4H-SiC, As-vacancy pair (AsSi–VSi), in its lowest form at each charge
functional: DD-r2SCAN
remark: the spin is unsure; not checked against measurements
trap level Et − Ev (-/2-): 2.54 eV
pressure coefficient of the (-1/-2) charge transition level with respect to the valence band edge: 6 meV/GPa
d[EC − ε(-1/-2)]/dP: -3 meV/GPa

aluminum nitride (AlN), C-C pair (CN–CN), in its lowest form at each charge
functional: r2SCAN
remark: not checked against measurements
trap level Et − Ev (0/-): 1.24 eV
pressure coefficient of the (0/-1) charge transition level with respect to the valence band edge: 10 meV/GPa
d[EC − ε(0/-1)]/dP: 33 meV/GPa

α-quartz GeO2 [P3_121], substitutional Ag impurity at the Ge site (AgGe)
functional: DD-RSH-CAM
remark: less sure for a partly filled d or f shell; a charge may not be stable; the host's gap may be too wide
trap level Et − Ev (+/0): 4.09 eV
trap depth Ec − Et (+/0): 4.29 eV

rhombohedral LaAlO3, substitutional Gd impurity at the Al site (GdAl)
functional: HSE06
remark: r2SCAN misplaces the host's 4f levels; the host's gap may be too narrow
trap level Et − Ev (+/0): 0.41 eV
trap depth Ec − Et (+/0): 5.07 eV

indium phosphide (InP), O-Si pair (OP–SiIn), in its lowest form at each charge
functional: HSE06
trap level Et − Ev (2+/0): 0.76 eV
pressure coefficient of the (+2/0) charge transition level with respect to the valence band edge: -69 meV/GPa
d[EC − ε(+2/0)]/dP: 158 meV/GPa

cubic Sc2O3 [Ia-3], interstitial N
functional: r2SCAN with HSE06 band edges
remark: a lower state may be missing; the guest may have taken a host atom's site; the host's gap may be too narrow
trap level Et − Ev (-/3-): 3.38 eV
trap depth Ec − Et (-/3-): 2.31 eV

MgZn7Se8 [F-43m], interstitial Cl, an ordered alloy
functional: DD-RSH-CAM
remark: a lower state may be missing; this method missed its lab check
trap level Et − Ev (+/-): 1.67 eV
trap depth Ec − Et (+/-): 1.53 eV

gallium phosphide (GaP), substitutional Ir impurity at the Ga site (IrGa), net spin 3 μB at charge -1 and 2 μB at charge -2
functional: r2SCAN
remark: the spin is unsure; this method missed its lab check
trap level Et − Ev (-/2-): 1.55 eV
trap depth Ec − Et (-/2-): 0.30 eV